HSE06 on r2SCAN geometries predicts that an In atom (bonded to 5 O; 2.53 Å from the defect) at an O vacancy (charge 0; the missing O was bonded to 1 In, 1 Ga and 1 Zn; nearest metals Zn at 1.6 Å, Ga at 1.8 Å, In at 2.5 Å, Zn at 2.6 Å and In at 3.1 Å) in amorphous InGaZnO4 with a low mass density of 5.24 g cm⁻³ (remark: such values missed their lab check, which had only other elements; a learned potential made the glass) has a quadrupole coupling C_Q of ¹¹⁵In of -379 MHz.